Calculated properties

When CaInSn4 (space group Immm) is calculated with LDA, the calculated VBM–CBM gap is 0.0 eV.
When Cs2CuCl3Br (space group I4mm) is calculated with EV93, the calculated VBM–CBM gap is 0.0 eV.